| Compound | Space group | Functional | Remark | Result |
|---|---|---|---|---|
| Mo2WNb3 | Imma, no. 74 | PBEsol | without LO-TO splitting | highest zone-center phonon frequency 256 cm⁻¹ |
| Pt2EuSi2 | Fmmm, no. 69 | PBEsol | doubtful: the average over energy may be far from the value at the Fermi level itself, and can even change the other way | density of states within about 0.4 eV of the Fermi level 1.498 states/eV per atom |